First-principles data

Compound & Case & Theory & Remark & O 1s binding energy shift in the initial-state approximation, relative to the O mean in the pristine film [eV] & Initial-state oxygen 1s core-electron binding energy minus that of the same atom without the defect [eV] \\
\hline
amorphous InGaZnO$_4$ quenched at 3 K/ps & O atom (bonded to 3 Ga; 3.14 Å from the defect) at an O vacancy holding one H (charge -1; as H on metal; the missing O was bonded to 2 In and 1 Zn; nearest metals In at 1.8 Å, In at 1.8 Å, Zn at 2.0 Å, Ga at 3.0 Å and Ga at 3.4 Å) & r2SCAN & not checked against measurements; a learned potential made the glass; metals trap two of the electrons, and in HSE06 such forms are almost never as stable as charge +1; without the cell's charged background, about 0.2 eV higher per unit of positive charge; with the core hole its sign may differ & 1.10 & 0.11 \\
a-InGaZnO (In:Ga:Zn = 1:1:4) & O atom (bonded to 1 Ga and 3 Zn; 2.99 Å from the defect) at an O vacancy holding one H (charge -1; as H on metal; the missing O was bonded to 1 Ga and 3 Zn; nearest metals Ga at 1.7 Å, Zn at 2.0 Å, Zn at 2.5 Å, Zn at 2.6 Å and Zn at 3.3 Å) & r2SCAN & not checked against measurements; a learned potential made the glass; it may ionize in a larger cell; metals trap two of the electrons, and in HSE06 such forms are almost never as stable as charge +1; includes a lasting rearrangement of the glass; without the cell's charged background, about 0.2 eV higher per unit of positive charge; with the core hole its sign may differ & 0.17 & -0.03 \\
a-InGaZnO (In:Ga:Zn = 4:1:1) & O atom (bonded to 3 In and 1 Ga; to 2 In and 1 Ga without the defect; 3.63 Å from the defect) at interstitial H (charge -1; as a hydroxyl; nearest metals Ga at 2.4 Å, In at 2.6 Å, In at 2.7 Å, In at 2.8 Å and In at 3.2 Å) & r2SCAN & not checked against measurements; a learned potential made the glass; metals trap two of the electrons, and in HSE06 such forms are almost never as stable as charge +1; includes a lasting rearrangement of the glass; without the cell's charged background, about 0.2 eV higher per unit of positive charge; with the core hole its sign may differ & 0.10 & -0.04 \\
a-InGaZnO (In:Ga:Zn = 2:1:1) & O atom (bonded to 3 In and 1 Ga; 2.72 Å from the defect) at an O vacancy (charge 0; the missing O was bonded to 1 In and 2 Ga; nearest metals Ga at 1.6 Å, Ga at 1.6 Å, In at 2.1 Å, Zn at 3.2 Å and In at 3.2 Å) & r2SCAN & not checked against measurements; a learned potential made the glass; with the core hole its sign may differ & 0.52 & 0.07 \\